Simulation summary

| Formula | Symmetry | Functional | Result |
|---|---|---|---|
| SnPb$_{3}$Ge$_{2}$Si$_{2}$ | C2, #5 | PET-OMAD-S (machine-learned potential) | bulk modulus 46 GPa |
| Sc3ZnC | Pm-3m | AM05 | volume 17.7 Å³ per atom |